- Rb2AgCuTe2 (P-6m2): r²SCAN hole mass (harmonic mean over directions) 0.192 m_e, shear modulus (Hill average) 16.45 GPa, Young's modulus (Hill average) 41.33 GPa, elastic constant C11 70.15 GPa, elastic constant C12 31.35 GPa
- orthorhombic Sr2ScBiSn2O9 (No. 65): OFR2 hole mass (harmonic mean over directions) 1.363 m_e
- Zr3PtS8 (P-3m1): rev-vdW-DF2 hole mass (harmonic mean over directions) 0.977 m_e
- monoclinic Ba2CaMgCd2Sb2As2 (No. 8): DFT-LDA hole mass (harmonic mean over directions) 0.152 m_e
- ScAl2GaN4 (Cmmm): HLE16 hole mass (harmonic mean over directions) 0.657 m_e
- tetragonal K2Ca2SbBi (No. 99): GGA-PBEsol hole mass (harmonic mean over directions) 2.251 m_e, shear modulus (Hill average) 9.42 GPa, Young's modulus (Hill average) 24.25 GPa, elastic constant C11 37.50 GPa, elastic constant C12 4.23 GPa
- trigonal Sr2ZnO3 (No. 164): DFT-LDA (remark: doubtful) hole mass (harmonic mean over directions) 1.217 m_e
- orthorhombic Y2S3 (No. 70), -2% biaxial strain in the (001) plane: GGA-PBEsol hole mass (harmonic mean over directions) 0.636 m_e, energy relative to the unstrained cell 7.278 meV/atom, mean in-plane stress, positive in tension -2.212 GPa
- MgGeO3 ilmenite, -0.5% uniaxial strain along [1-100]: r²SCAN (remark: doubtful) hole mass (harmonic mean over directions) 1.800 m_e
- SrMg3SnN4 (Cm): MS-PBEl (remark: doubtful) hole mass (harmonic mean over directions) 1.176 m_e
- monoclinic C4H3BrN2 (No. 14), at 2 GPa: r2SCAN+D4 hole mass (harmonic mean over directions) 1.528 m_e
- triclinic C9H5N (No. 2), at 2 GPa: rVV10 hole mass (harmonic mean over directions) 2.391 m_e